monoclinic hafnium oxide [P21/c, no. 14], Y-on-Hf substitution, charge -1, atom: Hf with 7 O at 2.03 to 2.25 Å, 3.3 Å from the defect / HSE06 ΔSCF on r2SCAN geometries (remark: such values missed their lab check, which had only other elements; the frozen core may make Hf's shifts 10 to 20% too large) / change in hafnium 4f binding energy from its perfect-crystal value -0.32 eV
silicon atom replacing nickel at the Σ3 [1-10](111) symmetric tilt grain boundary in NiAl of CsCl type, one impurity atom per 0.57 nm² / DFT (PBEsol) (remark: not checked against measurements) / ΔW_sep per solute atom (Rice-Wang), as-cleaved solute site, negative for embrittlement -0.81 eV
O-vacancy defect in an a-In-Zn-O film composition of In:Zn = 2:1 (atomic), structure 7, 168 atoms per cell / HSE06 (relaxed in HSE06) + transition-state theory with r2SCAN prefactors (remark: a learned potential made the glass; not checked against measurements; corrected for the glass's own relaxation) / activation energy for defect diffusion (charge +2, 100–400 °C) 1.24 eV / common logarithm of the pre-exponential diffusion constant D₀ in cm² s⁻¹, charge state +2, 100 to 400 °C -1.5
peroxide O-O dimer (self-trapped holes, defect charge +2) in amorphous In-Zn-O (1:2 In:Zn), on atoms within a few Å of an O site at the top of the valence band, originally bonded to Zn at 1.99 Å, In at 2.12 Å, In at 2.41 Å, Zn at 2.49 Å / HISS (remark: a learned potential made the glass; not checked against measurements, and a related check on crystals missed; one site in one model) / trap depth Ec − Et (2+/0) 1.78 eV / trap level Et − Ev (2+/0) 1.05 eV
monoclinic (P21/c) HfO2 with Sr on 3.12% of the cation sites and compensating vacancies on 1.56% of the O sites, clamped to the polar phase's (111) plane at +3% biaxial strain, in its own lowest orientation, one quasi-random Hf31SrO63 cell / r2SCAN+rVV10 / effective coordination number of strontium 5.8 / average length of bonds to Sr 2.413 angstrom / effective coordination number of hafnium 6.6 / average length of bonds to Hf 2.126 angstrom / effective coordination number of oxygen 3.3 / average length of bonds to O 2.126 angstrom
sigma-3 [1-10] tilt boundary joining the (110) plane of one bcc Nb grain to the (114) plane of the other / r2SCAN + Landauer transport (remark: this method missed its lab check) / specific resistance 0.559 fΩ m² / average electron reflection coefficient, incident from the (110) grain 50.7 % / average electron reflection coefficient, incident from the (114) grain 52.2 % / ballistic Landauer conductance per unit area 0.9200 ×10¹⁵ S/m²
adsorbate-free Si(001)-2×1 with SB steps in the rebonded configuration, reaction PH3(g) → PH2* + H* (dissociative adsorption) at the two atoms of the upper terrace's last dimer (bare Si and bare Si), surface cell area 4.73 nm² / RPBE//r2SCAN+rVV10 (remark: not checked against measurements; a bare dimer is flat rather than buckled in some state; a structure isn't fully relaxed; other bonds change too; the steps were kept buckled, though a level form with spins is lower in some methods) / E_rxn (product vs. separated reactants) -1.71 eV
Al3Sc (scandium trialuminide) [Pm-3m, no. 221], free-standing (110) slab, 0.72 nm thick,, 5 atomic layers, Al-terminated on both sides, ordered F adlayer of 4.2 atoms/nm² on the top surface, T = 300 K, transport along [001] / RPBE on rescaled r2SCAN geometries (remark: not checked against measurements) / ballistic Landauer conductance per unit width at μ − EF = -0.2 eV 5.57 G₀/nm / ballistic Landauer conductance per unit width at μ − EF = -0.1 eV 5.96 G₀/nm / ballistic Landauer conductance per unit width at μ − EF = +0.1 eV 5.95 G₀/nm / ballistic Landauer conductance per unit width at μ − EF = +0.2 eV 5.79 G₀/nm